{"compound": "ScHfZn2", "space_group": "Fm-3m, cubic", "system": "(110) facet, 6.9 Å film", "method": "HSE06", "electron work function [eV]": 4.2}
{"compound": "MgZrNi2", "space_group": "Amm2, orthorhombic", "system": "(010) facet, 10.1 Å film", "method": "r2SCAN", "avg. NN distance rNN [angstrom]": 2.499, "vertical distance between the film's topmost and bottommost nuclei [angstrom]": 8.530, "minimum distance between any two atoms [angstrom]": 2.377}